## β-Si3N4(0001) (NH2: 6.0 nm⁻², NH: 6.0 nm⁻²), band of the symmetric N-H stretch of NH2 bonded to Si (one mode per cell) at the reacting site before the step N-MoF5* + N2H4 → N-MoF4(NHNH2)* + HF (earlier: MoF6 binds at N-H and loses F as HF; one surface proton had also moved), 1.5 nm² per periodic cell
rev-vdW-DF2 results
mean length of the stretching bonds: 1.021 Å

## otherwise hydrogen-saturated 2×1 silicon (001) surface, band of the antisymmetric Si-H stretch of SiH3 bonded to Ge (2 modes per cell) at the reacting site after the step Si2H6(g) → SiH3* + SiH3* (at the two atoms of one dimer (bare Si and bare Ge)), 2.4 nm² per periodic cell
r2SCAN+rVV10 results
remark: the product may have lower forms
mean length of the stretching bonds: 1.484 Å
Cartesian force constant between the bond's two atoms (along the bond): 16.7 eV/Å²